With r2SCAN+rVV10, we obtain for AlPtSr₂ (R3m, no. 160) a mean Bader charge (Sr) of 0.94 e, a mean Bader charge (Pt) of -3.04 e and a mean Bader charge (Al) of 1.16 e. Calculations on β-WB (Cmcm, no. 63) with DFT (r2SCAN) yield a mean Bader charge (W) of 0.81 e and a mean Bader charge (B) of -0.81 e. Calculations on SnCu₂Cs₃Br₉ (P3̄m1, no. 164) with r2SCAN+rVV10 yield a mean Bader charge (Cs) of 0.85 e, a mean Bader charge (Cu) of 0.72 e, a mean Bader charge (Sn) of 1.46 e and a mean Bader charge (Br) of -0.60 e. With r2SCAN+rVV10, we obtain for AgMn2InSe4 (I-42m) a mean Bader charge (Ag) of 0.32 e, a mean Bader charge (Mn) of 1.12 e, a mean Bader charge (In) of 1.15 e and a mean Bader charge (Se) of -0.93 e. Calculations on PaMg₂Tl₃S₆ (C2/m, no. 12) with DFT (r2SCAN) yield a mean Bader charge (Tl) of 0.61 e, a mean Bader charge (Mg) of 1.71 e, a mean Bader charge (Pa) of 2.35 e and a mean Bader charge (S) of -1.27 e. With r2SCAN+rVV10, we obtain for BiGaSr₂As (P2₁/m, no. 11) a mean Bader charge (Sr) of 1.40 e, a mean Bader charge (Ga) of -0.21 e, a mean Bader charge (Bi) of -1.03 e and a mean Bader charge (As) of -1.56 e. With r2SCAN+rVV10, we obtain for C₁₁H₁₅N₃O₃S (P1̄, no. 2) a mean Bader charge (C) of 0.09 e, a mean Bader charge (H) of 0.12 e, a mean Bader charge (O) of -1.18 e, a mean Bader charge (N) of -0.81 e and a mean Bader charge (S) of 3.14 e. With DFT (r2SCAN), we obtain for Na3Np2HfS6 (C2/m) a mean Bader charge (Na) of 0.86 e, a mean Bader charge (Np) of 1.79 e, a mean Bader charge (Hf) of 2.13 e and a mean Bader charge (S) of -1.38 e. Calculations on Ga₃PdSc₃ (C2/m, no. 12) with DFT (r2SCAN) yield a mean Bader charge (Sc) of 1.55 e, a mean Bader charge (Pd) of -1.41 e and a mean Bader charge (Ga) of -1.08 e. With DFT (r2SCAN), we obtain for Ti₂CSe (R3m, no. 160) a mean Bader charge (Ti) of 1.59 e, a mean Bader charge (C) of -2.04 e and a mean Bader charge (Se) of -1.14 e. With r2SCAN+rVV10, we obtain for Ca5PbBr12 (C2/m) a mean Bader charge (Ca) of 1.56 e, a mean Bader charge (Pb) of 1.19 e and a mean Bader charge (Br) of -0.75 e. With DFT (r2SCAN), we obtain for VBaTeO₆ (P3̄1c, no. 163) a mean Bader charge (Ba) of 1.72 e, a mean Bader charge (V) of 2.20 e, a mean Bader charge (Te) of 3.37 e and a mean Bader charge (O) of -1.22 e. With r2SCAN+U, we obtain for Mo₂LaSrO₈ (I4̄, no. 82) a mean Bader charge (Sr) of 1.68 e, a mean Bader charge (La) of 2.26 e, a mean Bader charge (Mo) of 2.66 e and a mean Bader charge (O) of -1.16 e. Calculations on YHfCoAs2 (P63mc) with DFT (r2SCAN) yield a mean Bader charge (Y) of 1.72 e, a mean Bader charge (Hf) of 1.67 e, a mean Bader charge (Co) of -0.54 e and a mean Bader charge (As) of -1.43 e. With DFT (r2SCAN), we obtain for Zr₂S₃ (R3̄, no. 148) a mean Bader charge (Zr) of 1.91 e and a mean Bader charge (S) of -1.27 e. Calculations on Sr2Au4GaGe3 (P-4m2) with DFT (r2SCAN) yield a mean Bader charge (Sr) of 1.44 e, a mean Bader charge (Au) of -0.89 e, a mean Bader charge (Ga) of 0.39 e and a mean Bader charge (Ge) of 0.09 e. Calculations on RuY₂GeSi (C2/m, no. 12) with DFT (r2SCAN) yield a mean Bader charge (Y) of 1.60 e, a mean Bader charge (Ru) of -1.10 e, a mean Bader charge (Ge) of -0.62 e and a mean Bader charge (Si) of -1.48 e. With r2SCAN+rVV10, we obtain for InFrTe (Cmcm, no. 63) a mean Bader charge (Fr) of 0.73 e, a mean Bader charge (In) of 0.32 e and a mean Bader charge (Te) of -1.05 e. With DFT (r2SCAN), we obtain for In₂Ir₂Co₂MnTi (P4̄m2, no. 115) a mean Bader charge (Ti) of 1.50 e, a mean Bader charge (Mn) of 0.76 e, a mean Bader charge (Co) of -0.13 e, a mean Bader charge (Ir) of -1.54 e and a mean Bader charge (In) of 0.54 e. With DFT (r2SCAN), we obtain for AuRh₂Ti₂ (P4/mbm, no. 127) a mean Bader charge (Ti) of 1.50 e, a mean Bader charge (Rh) of -1.17 e and a mean Bader charge (Au) of -0.67 e. Calculations on CuIrHf₂ (P2₁/m, no. 11) with DFT (r2SCAN) yield a mean Bader charge (Hf) of 1.63 e, a mean Bader charge (Ir) of -2.28 e and a mean Bader charge (Cu) of -0.98 e. Calculations on C₁₆H₁₉OP (P2₁, no. 4) with r2SCAN+rVV10 yield a mean Bader charge (C) of -0.15 e, a mean Bader charge (H) of 0.04 e, a mean Bader charge (P) of 3.07 e and a mean Bader charge (O) of -1.52 e. Calculations on In₃Ru (P4₂/mnm, no. 136) with DFT (r2SCAN) yield a mean Bader charge (Ru) of -0.85 e and a mean Bader charge (In) of 0.28 e. Calculations on Ba2Mg4AgIn3 (P-4m2) with DFT (r2SCAN) yield a mean Bader charge (Ba) of 1.22 e, a mean Bader charge (Mg) of 1.27 e, a mean Bader charge (Ag) of -1.24 e and a mean Bader charge (In) of -2.10 e. With DFT (r2SCAN), we obtain for Heusler GaVNi₂ a mean Bader charge (Ni) of -0.59 e, a mean Bader charge (V) of 1.10 e and a mean Bader charge (Ga) of 0.08 e. With r2SCAN+rVV10, we obtain for C₉H₁₈N₄O₂ (P1̄, no. 2) a mean Bader charge (C) of 0.58 e, a mean Bader charge (H) of 0.12 e, a mean Bader charge (O) of -1.26 e and a mean Bader charge (N) of -1.22 e. Calculations on Zn₃AsIBr₂ (Pm, no. 6) with r2SCAN+rVV10 yield a mean Bader charge (Zn) of 0.76 e, a mean Bader charge (As) of -0.76 e, a mean Bader charge (I) of -0.42 e and a mean Bader charge (Br) of -0.55 e. With DFT (r2SCAN), we obtain for AlGa₂Ir₂FeZr₃ (Cm, no. 8) a mean Bader charge (Zr) of 1.62 e, a mean Bader charge (Fe) of -1.05 e, a mean Bader charge (Ir) of -2.22 e, a mean Bader charge (Ga) of -0.28 e and a mean Bader charge (Al) of 1.19 e. With r2SCAN+rVV10, we obtain for C₁₃H₁₃ClO₅ (C2, no. 5) a mean Bader charge (C) of 0.33 e, a mean Bader charge (H) of 0.15 e, a mean Bader charge (O) of -1.19 e and a mean Bader charge (Cl) of -0.33 e. Calculations on C₂₆H₂₈CoN₂O₁₀ (P1̄, no. 2) with r2SCAN+rVV10 yield a mean Bader charge (N) of -1.33 e, a mean Bader charge (H) of 0.23 e, a mean Bader charge (Co) of 1.43 e, a mean Bader charge (C) of 0.28 e and a mean Bader charge (O) of -1.25 e. With r2SCAN+rVV10, we obtain for W₂Te₃Se (P6̄m2, no. 187) a mean Bader charge (W) of 0.83 e, a mean Bader charge (Te) of -0.35 e and a mean Bader charge (Se) of -0.62 e. With DFT (r2SCAN), we obtain for In₂Ir₄SrGe₄ (I4̄2m, no. 121) a mean Bader charge (Sr) of 1.42 e, a mean Bader charge (Ir) of -1.02 e, a mean Bader charge (In) of 0.67 e and a mean Bader charge (Ge) of 0.33 e.